First-principles data

ωB97X-D3(BJ) predicts that the protolytic elimination of CH₃OH from Hf(CH₃O)(NH₂)₃ + NH₃ to form Hf(NH₂)₄ in the gas phase has a Hf-N distance (new bond in the first product) of 2.05 Å, a Hf-N Mayer bond order (new bond in the first product) of 1.09, a Hirshfeld charge on the Hf in the first product of 0.78 e, a H-O distance (new bond in the second product) of 0.96 Å and a H-O Mayer bond order (new bond in the second product) of 0.98. ωB97X-D3(BJ) gives the reactant complex of the gas-phase ligand exchange Hf(N(CH3)2)4 + SiCl4 → Hf(N(CH3)2)3Cl + SiCl3N(CH3)2 (multiplicity: singlet) a Hf-N distance (bond that the reaction breaks) of 2.33 Å, a Hf-N Mayer bond order (bond that the reaction breaks) of 0.41, a Si-Cl distance (bond that the reaction breaks) of 2.14 Å, a Si-Cl Mayer bond order (bond that the reaction breaks) of 0.94, a Hf-Cl distance (bond that the reaction forms) of 2.83 Å and a Hf-Cl Mayer bond order (bond that the reaction forms) of 0.29. ωB97X-D3(BJ) gives the reactant complex of the gas-phase reaction Hf(N(CH3)2)3Cp + HOSiH2OSiH2OH → Hf(OSiH2OSiH2OH)(N(CH3)2)2Cp + HN(CH3)2 (singlet; path: direct proton transfer from the second OH; second reactant: a molecular model of a pair of neighbouring silanols; surface modeled: silica) a Hf-N distance (bond that the reaction breaks) of 2.06 Å, a Hf-N Mayer bond order (bond that the reaction breaks) of 1.06, a H-O distance (shorter bond that the reaction breaks) of 0.96 Å, a H-O Mayer bond order (shorter bond that the reaction breaks) of 0.94, a H-O distance (longer bond that the reaction breaks) of 0.97 Å and a H-O Mayer bond order (longer bond that the reaction breaks) of 0.89.